Pb2O3 in Cmcm by PBEsol => distance from Pb to its farthest first-shell neighbor 2.887 Å
PbZrO3 in Amm2 by PBEsol => distance from Pb to its farthest first-shell neighbor 2.639 Å
orthorhombic Pb3Se2Te in Immm, -2.4% uniaxial strain parallel to [010] by PBE => distance from Pb to its farthest first-shell neighbor 3.267 Å, mean transverse normal strain 0.193 %
Pb2SSe, nanosheet, -1.5% equibiaxial in-plane strain by PBEsol (remark: doubtful) => distance from Pb to its farthest first-shell neighbor 2.963 Å
orthorhombic Cs2PbO3 in Cmcm, +1% (001) biaxial strain by PBEsol => distance from Pb to its farthest first-shell neighbor 2.197 Å, perpendicular strain ε⊥ along the (001) normal -0.461 %
Sr4PdPb in Pmn21, -2.4% uniaxial strain along [010] by PBE => distance from Pb to its farthest first-shell neighbor 3.885 Å, mean transverse normal strain 0.735 %
monoclinic PbSbS2Br in C2/m, +2% uniaxial strain parallel to [100] by PBEsol => distance from Pb to its farthest first-shell neighbor 2.979 Å, mean transverse normal strain -0.588 %
orthorhombic BePbF4 in Pnma by rev-vdW-DF2 => distance from Pb to its farthest first-shell neighbor 2.457 Å
orthorhombic Pb3ZrTi2O9 in Pmm2, +0.75% uniaxial strain parallel to [100] by PBEsol => distance from Pb to its farthest first-shell neighbor 2.902 Å, mean transverse normal strain -0.335 %
Pt4PbBi2Sb in Pmm2, +1.5% biaxial strain in the (001) plane by PBE => distance from Pb to its farthest first-shell neighbor 2.927 Å, perpendicular strain ε⊥ along the (001) normal -1.782 %
beta-PbO in Pbcm by PBE+D3(BJ) => distance from Pb to its farthest first-shell neighbor 2.494 Å
PbGeSSe in Pmc21, -1% biaxial strain in the (010) plane by PBEsol => distance from Pb to its farthest first-shell neighbor 3.549 Å, perpendicular strain ε⊥ along the (010) normal 1.134 %
orthorhombic PbZnSeTe in Fmmm by PBEsol => distance from Pb to its farthest first-shell neighbor 2.923 Å
orthorhombic PbSi2Ge3 in C222, +3% (010) biaxial strain by PBE => distance from Pb to its farthest first-shell neighbor 2.730 Å, perpendicular strain ε⊥ along the (010) normal -2.429 %
monoclinic Pb2LaNbO6 in C2/m, +1% (010) biaxial strain by PBE => distance from Pb to its farthest first-shell neighbor 2.575 Å, perpendicular strain ε⊥ along the (010) normal -0.750 %
orthorhombic PbSnO3 in Amm2 by PBE => distance from Pb to its farthest first-shell neighbor 2.656 Å
Pb2ZrTiO6 in Pmm2 by PBE => distance from Pb to its farthest first-shell neighbor 2.558 Å
orthorhombic PbBiFeTiO6 in Imm2, -1% (100) biaxial strain by r²SCAN => distance from Pb to its farthest first-shell neighbor 2.800 Å, perpendicular strain ε⊥ along the (100) normal 0.525 %
orthorhombic Pb2SnS2Se in Imm2, +1% uniaxial strain parallel to [100] by PBEsol => distance from Pb to its farthest first-shell neighbor 3.058 Å, mean transverse normal strain -0.321 %
monoclinic Ag2PbO2 in C2/c, -3% uniaxial strain parallel to [100] by PBE => distance from Pb to its farthest first-shell neighbor 2.488 Å, mean transverse normal strain 1.151 %
monoclinic PbCdS2 in Cm, at a pressure of 0.5 GPa by r²SCAN+rVV10 => distance from Pb to its farthest first-shell neighbor 2.897 Å, (V − V0)/V0 -1.212 %
PbGe5 in P21, +1% biaxial strain in the (001) plane by PBEsol => distance from Pb to its farthest first-shell neighbor 2.850 Å, perpendicular strain ε⊥ along the (001) normal -0.943 %
orthorhombic CsPbClI2 in Pmmm, at a pressure of 3 GPa by PBE => distance from Pb to its farthest first-shell neighbor 2.743 Å, (V − V0)/V0 -13.66 %
monoclinic PbBi in C2/m, -0.8% (001) biaxial strain by PBE => distance from Pb to its farthest first-shell neighbor 3.400 Å, perpendicular strain ε⊥ along the (001) normal 1.733 %